Simulation summary

* α-quartz SiO2 (P3121), H substituting for O, 1 in 18: PBE+D3(BJ) total spin moment per cell 1 μB, maximum local spin moment 0.751 μB
* AlGaB2As4 (P-42m, No. 111): DFT-PBEsol direction-averaged hole mass mh (harmonic mean) 0.198 m₀, Hill shear modulus 63.58 GPa, Hill-averaged Young's modulus 156.2 GPa, maximum zone-centre phonon frequency ω_max of the modelled cell 606.5 1/cm, ν (Hill average) 0.229, empirical Vickers hardness estimate 9.600 GPa
* In4Se3S (Cm), sheet, 1 layer: HSE06@PBE (remark: doubtful) EA 4.0 eV
* Li2ScAg2 (C2/m): PET-OMAD-S (machine-learned potential) bulk modulus B 54 GPa
* Hf2TiVO8 (Pm, No. 6), fluorine-on-oxygen substitution (site 3 of 8), 1 in every 16 substituted: WC (remark: doubtful: it includes the strain energy of another functional's geometry) substitution energy E_sub 0.1 eV
* Ta2O5 (tantalum pentoxide), film, in (010) orientation,, thickness of about 13 Å, with substitution of the outermost O by S: DFT-PBE E_vac − EF 4.3 eV
* LaY3Se4 (Pm-3m, No. 221): DFT (LDA) ν (Hill average) 0.329
* NaInSe2 (R-3m, No. 166), (11-20) face, t_film = 7.9 Å: DFT-PBEsol EA 3.6 eV
* NiClBr (R3m, No. 160): DFT (LDA) calculated energy gap 0.4 eV
* Na4Mg2SeS3 (Fmm2, No. 42): DFT-PBEsol electron effective mass 0.28 m₀
* Ta2Sn2S6TeSe (P3m1, No. 156): DFT (r2SCAN) near-Fermi-level density of states (DOS, window half-width ≈ 0.4 eV) 0.352 states/eV per atom
* GeSe2 (germanium diselenide) (P-3m1, No. 164), free-standing 2D crystal, number of layers: 2: DFT (LDA) near-Fermi-level density of states (DOS, window half-width ≈ 0.2 eV) 0.308 states/eV per atom
* Cd2Zn2S3Te (P3m1), (11-20) surface, 8.1 Å film: DFT-PBEsol γ_surf 0.2 J/m2
* Au2Pb (I41/amd), neutral Pb vacancy, under -0.8% of biaxial strain in the (001) plane, 24-atom cell, Pb-rich: MACE-MPA-0 (machine-learned potential) defect formation energy 0.4 eV
* MnCoPdNi (Pmm2, No. 25), (110) face, t_film = 4.3 Å: DFT-PBE net magnetic moment μ 1.7 μB/atom
* NaCaLaI6 (P312), (11-20) surface, 11.9 Å film: DFT-PBE EA 3.9 eV